Calculated properties

formula & space group & case & method & result \\
\hline
Pb2ZrSnO6 & I4mm & +1% biaxial strain in the (001) plane & LDA & volume 13.8 Å³ per atom \\
ordered Si0.5Sn0.5 & Pmma & - & GGA-PBEsol & elastic Debye temperature θ_D 299.1 K \\